Calculated properties

## Ga$_9$Mn$_3$Y [C2/m, no. 12]
PBEsol results
remark: doubtful: the run may have ended in a false, metastable or unconverged electronic or spin state
volume: 15 A^3/atom

## V3Mo2Cr4 [P-3m1]
MACE-MPA-0 (machine-learned potential) results
volume: 13 A^3/atom

## ordered Hf$_{0.5}$Zr$_{0.5}$Ni$_2$ [F-43m, no. 216]
SevenNet-l3i5 (machine-learned potential) results
volume: 14 A^3/atom

## Rb$_2$Ge$_3$Te$_5$ [C2/m, no. 12]
vdW-DF-cx results
volume: 36 A^3/atom